According to PBE, B2 TiZn (Pm-3m) (remark: without LO-TO splitting) has a highest zone-center phonon of 222 cm-1.
At the PBE level, CoP$_4$ (Immm) (remark: without LO-TO splitting) shows a highest zone-center phonon of 367 cm-1.
At the PET-OMat-S (machine-learned potential) level, a nanosheet of Sb$_2$SeTe$_2$ (remark: without LO-TO splitting) shows a highest zone-center phonon of 175 cm-1.
At the PET-OMat-S (machine-learned potential) level, CuPt-type InGaAs$_2$ (remark: without LO-TO splitting) shows a highest zone-center phonon of 232 cm-1.